First-principles data

HSE06 predicts that WVO4(010) surface (space group Pbcn, No. 60) (slab thickness = 5.5 Å) (remark: not the ground state) has a theoretical bandgap of 1.65 eV. SCAN+rVV10 gives CaBi2O6(11-20) surface (space group P-31m, No. 162) (slab thickness = 5.5 Å) a theoretical bandgap of 1.30 eV. r2SCAN+SOC gives Ca8Rh(111) surface (space group Fm-3m, No. 225) (slab thickness = 19.1 Å) a theoretical bandgap of 0.00 eV. TPSS gives SrTa2O6 (space group P-31m) a theoretical bandgap of 4.64 eV. Experiment gives SrTa2O6 (orthorhombic, Pnma) a band gap of 4.4 eV. SOGGA gives Y7Ni2Se2 (space group Imm2, No. 44) a theoretical bandgap of 0.00 eV. HSE06 predicts that PtAs (space group P63/mmc) has a theoretical bandgap of 0.00 eV. HSE06 predicts that YAgS2(11-20) surface (space group P3m1, No. 156) (slab thickness = 4.0 Å) has a theoretical bandgap of 3.23 eV. HSE06 gives TiSiNbGe3(100) surface (space group C2, No. 5) (slab thickness = 8.6 Å) a theoretical bandgap of 0.00 eV. HSE06 predicts that SrMg2InGe(100) surface (space group I4mm, No. 107) (slab thickness = 6.8 Å) has a theoretical bandgap of 0.00 eV. HSE06 predicts that MgZr2(10-11) surface (space group C2/m, No. 12) (slab thickness = 5.5 Å) has a theoretical bandgap of 0.00 eV. r2SCAN+D3(BJ) predicts that a freestanding sheet of ScBr2I (space group C2/m, No. 12) (1-layer-thick film) has a theoretical bandgap of 2.97 eV. r2SCAN predicts that a thin (11-20)-oriented layer of AISe (approximately 9 Å thick, indexed in the ordered unit cell, with S on the outermost Se sites) has a theoretical bandgap of 1.03 eV.